Simulation summary

DFT (PBEsol) run on iron nickel boride Fe5NiB6 [Amm2] finished: density of states within about 0.4 eV of the Fermi level = 0.697 states/eV per atom, spin polarisation near the Fermi level = -40.38 %, largest spin moment on one atom = 1.037 μB